{"formula": "Hf4AuCu", "sg": "C2/m", "case": "-2% biaxial strain in the (001) plane", "xc": "PBE", "volume per atom [Å³/atom]": 19}
{"formula": "GaB5N5P", "sg": "Amm2", "xc": "PBE+D3(BJ)", "volume per atom [Å³/atom]": 11}
{"formula": "Sn2RuTaO6", "sg": "Fm-3m", "xc": "SevenNet-l3i5 (machine-learned potential)", "volume per atom [Å³/atom]": 13}
{"formula": "CaSrTi2O6", "sg": "Pmm2", "xc": "PBE", "volume per atom [Å³/atom]": 12}